DFT (LDA) run on antiparallel-stacked bilayer ZrSe2 (AbC CbA), registry given bottom first, anions in caps (remark: not checked against measurements; rough, as the gap is nearly or fully closed) finished: total energy minus that of the AbC AcB-stacked structure = 58.61 meV per unit cell, interlayer separation measured between the facing planes of atoms = 3.422 Å
HSE06-D3(BJ) on r2SCAN+rVV10 geometries run on antiparallel-stacked bilayer PtS2 (AbC CbA), -4% in-plane biaxial strain, sites labeled bottom to top, uppercase for anions and lowercase for cations (remark: not checked against measurements; sensitive to the layer spacing, which this method didn't relax) finished: total energy minus that of the AbC AcB-stacked structure = 135.46 meV per unit cell
optB86b-vdW run on an antiparallel bilayer of PtSe2 in AbC CbA stacking, at -2% biaxial strain, sites lettered from the bottom, anions in capitals (remark: not checked against measurements; sensitive to the choice of valence shells) finished: total energy minus that of the AbC AcB-stacked structure = 110.59 meV per unit cell, interlayer separation measured between the facing planes of atoms = 3.752 Å